Q: What does DFT (PBE) give for a two-dimensional crystal of NbHfSe2Te2?
A: The nearest-neighbor distance averaged over all atoms is 2.700 Å, the separation of the outermost nuclei along the surface normal is 3.466 Å, the a-axis lattice constant is 3.707 Å, the b-axis length is 6.439 Å and the average of the 6 shortest interatomic distances from the Nb site is 2.732 Å.

Q: What does DFT (r2SCAN) give for Nb2TaPO10 [Pm] (on the lattice of TaNb2VO10)?
A: The nearest-neighbor distance averaged over all atoms is 1.781 Å and the average of the 5 shortest interatomic distances from the P site is 1.739 Å.

Task: estimate the DFT (PBEsol) result for Lu4Bi3P [Pm-3m] (on the lattice of Lu4Sb3P).
Answer: nearest-neighbor distance averaged over all atoms 2.937 Å and average of the 6 shortest interatomic distances from the Bi site 2.937 Å

Task: estimate the DFT (PBE) result for ordered Hf0.6Ti0.4N [C2/m] (+1.5% biaxial strain in the (100) plane, other dimensions held).
Answer: nearest-neighbor distance averaged over all atoms 2.200 Å, minimum distance from Hf to its nearest neighbors 2.229 Å and longest Hf–X distance (X = first-shell neighbor) 2.289 Å

Q: What does DFT (r2SCAN) give for Ti2ZrTaN4 [C2/m] (on the lattice of HfZrTi2N4)?
A: The nearest-neighbor distance averaged over all atoms is 2.145 Å and the average of the 6 shortest interatomic distances from the Ta site is 2.214 Å.

Q: What does DFT (r2SCAN) give for Cd5S2Se3 [C2/m] (+6.75% shear strain between [100] and [010])?
A: The nearest-neighbor distance averaged over all atoms is 2.695 Å, the minimum distance from S to its nearest neighbors is 2.645 Å and the longest S–X distance (X = first-shell neighbor) is 2.910 Å.

Task: estimate the DFT (PBE) result for InCoAgPd [P3m1] (remark: doubtful).
Answer: nearest-neighbor distance averaged over all atoms 2.724 Å and unit-cell edge length c 8.673 Å

Q: What does DFT (PBE) give for NiCoSi2 [Pmm2] (+3% shear strain between [001] and [010])?
A: The nearest-neighbor distance averaged over all atoms is 2.349 Å, the minimum distance from Ni to its nearest neighbors is 2.352 Å and the longest Ni–X distance (X = first-shell neighbor) is 2.382 Å.

Task: estimate the DFT (PBEsol) result for TaN (tantalum nitride) [P-62m] (+3% biaxial strain in the (0001) plane, other dimensions held).
Answer: nearest-neighbor distance averaged over all atoms 2.120 Å, minimum distance from N to its nearest neighbors 2.081 Å and longest N–X distance (X = first-shell neighbor) 2.196 Å

Q: What does DFT (PBEsol) give for GaAl2As3 [Imm2] (+3% biaxial strain in the (001) plane, other dimensions held)?
A: The nearest-neighbor distance averaged over all atoms is 2.510 Å, the minimum distance from As to its nearest neighbors is 2.509 Å and the longest As–X distance (X = first-shell neighbor) is 2.517 Å.

Q: What does DFT-LDA give for Ta2Zn4O9 [P-3c1] (+3% biaxial strain in the (10-10) plane) (remark: doubtful: the result may have an error that comes from the set-up or the analysis)?
A: The nearest-neighbor distance averaged over all atoms is 1.938 Å.

Task: estimate the DFT (PBEsol) result for SnSi7Ge8 [P-4m2] (+1.5% shear strain between [001] and [100]).
Answer: nearest-neighbor distance averaged over all atoms 2.418 Å, minimum distance from Si to its nearest neighbors 2.398 Å and longest Si–X distance (X = first-shell neighbor) 2.426 Å